Calculated properties

r²SCAN predicts that the (10-1) double perovskite Ca2MgWO6 surface has a surface energy of 1.29 J/m2.
r2SCAN+rVV10 predicts that the (10-1) Al2 Cl8 Sn1 surface (C2/c) has a surface energy of 0.17 J/m2.
r²SCAN gives the (11-22) hexagonal BaFeO3 surface a surface energy of 1.00 J/m2.
r²SCAN predicts that the (103) surface of Ba2PdGa7 (P4mm) has a surface energy of 0.80 J/m2.
r²SCAN gives the (100) C2 Ta1 Zr1 surface (I41/amd) a surface energy of 1.60 J/m2.
r²SCAN gives the (121) As4 Be1 Hg1 Si2 surface (I-4) a surface energy of 0.70 J/m2.
r²SCAN gives the (11-20) Al6 B1 Fe10 surface (P-31m) a surface energy of 1.98 J/m2.
r²SCAN predicts that the (02-21) Co9 Hf2 Th1 surface (R-3m) has a surface energy of 2.14 J/m2.